Simulation summary

3C-silicon carbide by r²SCAN => energy difference ΔE with respect to the P63mc phase 0.16 meV per atom